Q: What does SCAN+rVV10 give for Sn₂Pb₃MgTe₆ [C2/m] (remark: doubtful: it includes the strain energy of another functional's geometry)?
A: The heat of formation is -0.40 eV/atom.

Task: estimate the PBEsol result for NbSi2 [Cmcm].
Answer: heat of formation -0.50 eV/atom
Measurements on NbSi2 (P6222) find a formation enthalpy of -32.1 kcal/mol (298 K).

Q: What does RPA@r2SCAN give for Hf2Co [I4/mcm]?
A: The heat of formation is -0.23 eV/atom.

Q: What does r2SCAN give for Au3Ag4 [Immm]?
A: The heat of formation is -0.08 eV/atom.

Task: estimate the TPSS result for PtMoW₂ [P4/mmm] (remark: doubtful: it includes the strain energy of another functional's geometry).
Answer: heat of formation -0.03 eV/atom

Task: estimate the PBEsol result for YN [P6₃/mmc].
Answer: heat of formation -1.72 eV/atom
In experiments on YN (fcc, Fm-3m), the formation enthalpy is -71.5 kcal/mol, or -1.55 eV/atom (298 K).

Q: What does HSE06 give for Zn₃Pt₂Sr [P6/mmm]?
A: The heat of formation is -0.69 eV/atom.

Task: estimate the MS-PBEl result for RhZr₂Y [P4mm].
Answer: heat of formation -0.37 eV/atom

Task: estimate the r2SCAN result for HfPt2Cu [I4/mmm].
Answer: heat of formation -0.92 eV/atom

Q: What does AM05 give for Mo₂NbZrN₄ [Pmm2] (remark: doubtful: it includes the strain energy of another functional's geometry)?
A: The heat of formation is -1.18 eV/atom.

Task: estimate the r2SCAN result for Al4P3N [Pm-3m].
Answer: heat of formation -0.24 eV/atom

Task: estimate the RPA@r2SCAN result for Ag₂SrS₂ [P3̄m1].
Answer: heat of formation -1.10 eV/atom

Q: What does optB88-vdW give for ordered LiTlS₀.₅Te₁.₅ [C2]?
A: The heat of formation is -0.58 eV/atom.

Task: estimate the LDA result for Mg₂Sb₂SeS₃I₂ [Cm].
Answer: heat of formation -0.92 eV/atom

Q: What does LDA give for AlIn₅P₆ [P3m1]?
A: The heat of formation is -0.27 eV/atom.

Task: estimate the PET-OMAD-S (machine-learned potential) result for SnSiGe2 [P-4m2].
Answer: heat of formation 0.06 eV/atom

Task: estimate the RPA@r2SCAN result for K₄Na₂PBi [P6̄m2].
Answer: heat of formation -0.44 eV/atom

Q: What does MACE-MPA-0 (machine-learned potential) give for Al₂In₄As₃Sb₃ [P3m1]?
A: The heat of formation is -0.19 eV/atom.

Q: What does PBEsol give for ordered Ga₀.₅Al₀.₅P₀.₅Sb₀.₅ [Pmc2₁]?
A: The heat of formation is -0.25 eV/atom.

Q: What does HSE06 give for Rh₃Nb₂Mg [P4/mmm] (remark: doubtful: it includes the strain energy of another functional's geometry)?
A: The heat of formation is -0.58 eV/atom.

Q: What does LDA give for CaInF6 [Fm-3m]?
A: The heat of formation is -2.77 eV/atom.

Task: estimate the RPA@r2SCAN result for CdIn2SiO6 [R3].
Answer: heat of formation -2.00 eV/atom

Task: estimate the rVV10 result for Mo₂ZrO₈ [C2/m].
Answer: heat of formation -2.53 eV/atom

Task: estimate the BLYP result for Ag₂SrBaS₂Se [Cm] (remark: doubtful: it includes the strain energy of another functional's geometry).
Answer: heat of formation -1.28 eV/atom

Q: What does HSE06 give for ordered Mg₀.₄Zn₀.₆S₀.₄Se₀.₆ [R3m] (remark: doubtful: it includes the strain energy of another functional's geometry)?
A: The heat of formation is -1.11 eV/atom.

Task: estimate the r2SCAN result for Al₃Cu₂Pd [P4/mmm].
Answer: heat of formation -0.45 eV/atom

Task: estimate the HSE06 result for TaHf₂N₂ [R3̄m].
Answer: heat of formation -1.18 eV/atom

Q: What does r2SCAN give for AlGaMn [P4₂/mmc] (remark: doubtful)?
A: The heat of formation is -0.17 eV/atom.

Q: What does r2SCAN+SOC give for GaNaCs₂I₄ [P2/m]?
A: The heat of formation is -1.40 eV/atom.

Task: estimate the PBEsol result for YSrO₄ [Cm].
Answer: heat of formation -2.40 eV/atom

Q: What does N12 give for Cu2InGaTe4 [I-42m]?
A: The heat of formation is -0.24 eV/atom.

Q: What does MACE-MPA-0 (machine-learned potential) give for Ni₄Cu₃Ge₂ [P3̄m1]?
A: The heat of formation is -0.16 eV/atom.